monoclinic Th5Pd2 (#15) was studied in DFT (LDA), where its volume per atom equals 26.7 Å3/atom.
monoclinic SrV8O18 (#13) was studied in r²SCAN+U, where its surface oxygen vacancy formation energy equals 3.20 eV.
orthorhombic Ca5Sb2Te2 (#64) was studied in DFT-r2SCAN, where its net magnetic moment μ equals 0.00 μB/atom.
Within DFT-HSE06, orthorhombic Na2BaSi4 (#46) is found to have a computed bandgap energy of 1.52 eV.
orthorhombic BiAlSe3 (#36) was studied in G0W0 with spin-orbit coupling, where its computed bandgap energy equals 1.91 eV.
A dilute solid solution of germanium in orthorhombic HfTa5Mo6 (#71) was studied in DFT-PBEsol, where its dilute heat of solution of Ge equals -0.64 eV, its germanium solution energy E_sol at saturation equals 1.51 eV and its volume change per Ge solute atom equals 0.3 Å^3.
a hexagonal La2RhGe3(30-31) slab (#191) was studied in DFT-r2SCAN, where its surface energy equals 1.14 J m-2.
Within DFT-r2SCAN, a tetragonal LaPt2Si2(201) slab (#129) is found to have a work function Φ of 3.37 eV.
The (110) surface of Na2UTe2O10 (C2/m) was studied in r²SCAN+rVV10, where its semilocal IP equals 7.35 eV and its depth of the conduction band minimum below the vacuum level in semilocal DFT equals 4.85 eV.
cubic Ti2WGa (#225) was studied in DFT-r2SCAN, where its calculated density equals 9.28 g/cm^3, its E_hull (compound itself excluded from the hull) equals 82 meV atom⁻¹, its cohesive energy (E_coh) equals 5.33 eV per atom and its electronic DOS g(E_F) equals 0.65 per eV per atom.
The (10-10) surface of CaNiAl9 (P63/mmc) (no spin) was studied in DFT-r2SCAN, where its surface energy equals 1.02 J m-2.
Within DFT-HSE06, orthorhombic SrTi2O5 (#62) is found to have a formation energy from the elements of -3.25 eV per atom.
Within DFT-r2SCAN, a monoclinic ordered NiGe0.25Si0.75(012) slab (#11) (remark: on (012), with the saddle 0.16 eV below the gas) is found to have a dissociative adsorption barrier of gas-phase H2O (r2SCAN) of 0.00 eV.
Within DFT-r2SCAN, orthorhombic Mg2Pb (dimagnesium plumbide) (#62) is found to have a calculated density of 5.76 g/cm^3, an E_hull (compound itself excluded from the hull) of 66 meV atom⁻¹, a cohesive energy (E_coh) of 2.19 eV per atom and an electronic DOS g(E_F) of 0.23 per eV per atom. Experiment gives Mg2Pb (antifluorite, Fm-3m) a density of 5.1 g/cm³.
a tetragonal BaNi2As2(001) slab (#139) (slab: large) was studied in the study of adsorption in BEEF-vdW (on RPBE's structures), where its BEEF-vdW ensemble uncertainty in the S adsorption energy equals 0.14 eV.
A Sb atom occupying a Th lattice site (Sb(Th)) in triclinic K2SrTh2Mo6O24 (#2) was studied in r²SCAN, against HSE06's band edges, where its donor ionization energy equals 2.13 eV, its acceptor CTL w.r.t. VBM equals 1.89 eV and its trap depth of the deepest defect level, relative to the nearest band edge equals 1.89 eV.